Computed values

Task: estimate the transition-state theory on r²SCAN+rVV10 result for 1-octanethiol adsorbed on amorphous Si3N4 with 4.3 NH2 and 4.3 NH per nm² (2.33 nm² cell, gas at 10 Pa) (remark: not checked against measurements; one patch of a glass that a learned potential made; the slab has a lower form).
Answer: lg θeq for molecular adsorption at 250 °C, with no reactions considered -6.0

Task: estimate the DFT-PBEsol result for (11-21)[1-100] STGB in hcp Re (remark: not checked against measurements).
Answer: W_sep (work of separation) 7.44 J/m2

Task: estimate the optB88-vdW//rev-vdW-DF2 result for CH2CH2OH/Ru(0001) with 1.9 EtCp nm⁻² preadsorbed (supercell area of 1.59 nm²) (remark: the same calculation in rev-vdW-DF2 missed its lab check on clean surfaces).
Answer: reaction energy to form it from the gases CH4, H2O and H2 1.40 eV

Q: What does scalar-relativistic r²SCAN give for the isolated neutral Cd–Cd diatomic system (lowest-energy state found, zero impact parameter, as a function of c.m. collision energy) (remark: not checked against measurements)?
A: The distance of closest approach at 1 eV is 2.350 Å, the distance of closest approach at 3 eV is 2.090 Å, the distance of closest approach at 10 eV is 1.793 Å, the distance of closest approach at 30 eV is 1.524 Å, the distance of closest approach at 100 eV is 1.235 Å and the distance of closest approach at 300 eV is 0.970 Å.